Within r²SCAN+rVV10, HCOOH on the Ge(100)-(2×1):Cl surface, one Cl on every dimer atom (coverage 0.78 per nm², intact) (remark: not checked against measurements) is found to have an E$_{slab}$+ads − E$_{slab}$ − E$_{ads}$,free of -0.53 eV.
Cu(P(CH3)3)(acac) adsorbed on Al-terminated θ-CuAl2(001) precovered with 8.2 O per nm² (1.83 nm² cell, acac: acetylacetonate) was studied in rev-vdW-DF2 (remark: this method missed its lab check on clean surfaces; the surface itself rearranges; the layer rearranges into a lower form than its reference; it may split as it lands; the search may have missed a lower arrangement of the layer), where its chemisorption or physisorption energy (negative if bound) equals -3.62 eV.
The ($\mathrm{N_{O}}$–$\mathrm{N_{O}}$) defect complex in hexagonal lanthanum oxide (charge -1, spin 1/2, on the O site with 6 La at a mean 2.73 Å and the O site with 4 La at a mean 2.39 Å, about Cs symmetry, nucleus: O with 4 La at 2.37 to 2.45 Å, 3.07 Å from the atom with the most spin) was studied in HSE06 (remark: this charge is never the stable one), where its smallest-magnitude principal value of the ¹⁷O hyperfine tensor equals -0.17 MHz, its ¹⁷O principal hyperfine coupling constant (middle by magnitude) equals -0.19 MHz, its ¹⁷O HFC principal value A$_{ii}$ (greatest in magnitude) equals -9.31 MHz and its core spin-polarisation contribution to A$_{iso}$(¹⁷O) equals 2.31 MHz.
An In atom (neighbours O at 2.05, 2.06, 2.11 and 2.23 Å; H at 2.10 Å; nearest metal In at 3.30 Å; 2.1 Å from the defect) at an O vacancy holding two H (charge +2; as one H on metal and a hydroxyl; the missing O was bonded to 4 In; nearest metals In at 2.2 Å, In at 2.2 Å, In at 2.2 Å, In at 2.7 Å and In at 3.8 Å) in amorphous ternary oxide containing indium and gallium in a mole ratio of 3 to 1 was studied in HSE06 on r²SCAN geometries (remark: such values missed their lab check, which had only other elements; a learned potential made the glass), where its C_Q(¹¹⁵In) equals 179 MHz and its EFG tensor asymmetry equals 0.70.
Within HSE06 on r²SCAN+rVV10 geometries, an anatase cell of 16 TiO$_2$ units with 1 Gd and 1 Ta occupying Ti positions (lowest arrangement found, stress-free) (remark: the same calculation in r2SCAN+rVV10 missed its lab check; the rutile cell can't hold a distortion that may lower it; the frozen 4f shell biases this method; these methods wrongly put other TiO2 phases below rutile) is found to have a ΔE vs. rutile of -85.7 meV per formula unit.
Within HSE06 on r²SCAN+rVV10 geometries, Ca-substituted polar orthorhombic HfO$_2$ with Ca on 6.25% of cation sites and 3.12% of the O sites vacant to compensate it (clamped to the polar phase's (111) plane at -2% biaxial strain, in its own lowest orientation, one quasi-random Hf30Ca2O62 cell) (remark: not checked against measurements) is found to have a relative energy with respect to the ferroelectric Pca2_1 film of 0.0 meV per formula unit.
Within RPBE, a single Sb adatom on Rh(111) (remark: not checked against measurements) is found to have an adsorption energy referenced to the isolated gas-phase atom (negative if bound) of -3.981 eV.
the first transition state in the aqueous oxidation of the Si-H bond of Si(OSiH3)(SiH3)2-H (a cluster model of silicon's native oxide) by H2O2 with HCl (3 further explicit waters, etchant at 1 mol/L, its parts already together, multistep oxidation; at this point: Si-O forms and 2 H transfers) was studied in ωB97M-V/SMD//B3LYP-D4, where its Wiberg bond index (WBI) for the Si-H bond to the departing group equals 0.87, its IAO partial charge of the central Si equals 0.71 e, its IAO charge on the leaving H equals -0.18 e and its bond order (Wiberg) of the nascent Si–O bond equals 0.37.
An In atom (bonded to 5 O; 3.97 Å from the defect) at an O vacancy (charge +2; the missing O was bonded to 4 Zn; nearest metals Zn at 1.5 Å, Zn at 1.9 Å, Zn at 2.8 Å, Zn at 2.9 Å and Zn at 3.0 Å) in amorphous ternary oxide containing indium and zinc in a mole ratio of 1 to 3 was studied in r2SCAN (remark: not checked against measurements; a learned potential made the glass; includes a lasting rearrangement of the glass; without the cell's charged background, about 0.2 eV higher per unit of positive charge; with the core hole its sign may differ), where its initial-state contribution to the In 1s binding energy shift from the average over In atoms in the defect-free film equals -0.04 eV and its initial-state In 1s core-level binding energy shift relative to the same atom in the defect-free structure equals -0.02 eV.
An O atom (in C8H20HfO4; bonded to C and Hf; one of 3 alike) of reacted Hf(OEt)4 (split into C6H15HfO3 (on O) and C2H5O (on Si)) on amorphous SiO$_2$ with a surface OH density of 4.1 nm⁻² (coverage 0.34 per nm²) was studied in HSE06 ΔSCF on r²SCAN+rVV10 geometries (remark: not checked against measurements; one small patch, and a learned potential made the glass; the surface is metastable, as it has a lower form; other products may be lower), where its core-level O 1s binding-energy shift (relative to O bonded to C and Hf in gaseous Hf(OEt)4, a mean over 4 such atoms) equals -0.36 eV.
Within G0W0@ωB97X-D3(BJ)//ωB97X-D3(BJ), gaseous Ru(dmbd)(CO)3 (name: tricarbonyl(2,3-dimethylbutadiene)ruthenium) (remark: not checked against measurements) is found to have a binding energy of occupied level 19, counted from the highest, with levels of like energy grouped of 20.2 eV, a binding energy of occupied level 20, counted from the highest, with levels of like energy grouped of 21.7 eV, a binding energy of occupied level 21, counted from the highest, with levels of like energy grouped of 22.9 eV, a binding energy of occupied level 22, counted from the highest, with levels of like energy grouped of 24.1 eV, a binding energy of occupied level 23, counted from the highest, with levels of like energy grouped of 26.3 eV and a binding energy of occupied level 24, counted from the highest, with levels of like energy grouped of 34.5 eV.
Within HSE06 ΔSCF on r²SCAN geometries, an O atom (of a hydroxyl; neighbours In at 2.16 Å (which has 5 O), In at 2.24 Å (5 O), In at 2.65 Å (5 O); H at 0.974 Å; 0.97 Å from the defect) at an O vacancy holding two H (charge +2; as one H on metal and a hydroxyl; the missing O was bonded to 2 In, 1 Ga and 1 Zn; nearest metals Zn at 2.0 Å, In at 2.2 Å, In at 2.3 Å, Ga at 2.5 Å and In at 3.4 Å) in amorphous indium gallium zinc oxide with an atomic ratio of In:Ga:Zn = 1:2:1 (remark: a learned potential made the glass; without the cell's charged background, about 0.2 eV higher per unit of positive charge) is found to have an O 1s binding energy relative to the average for oxygen in the defect-free film of 1.93 eV.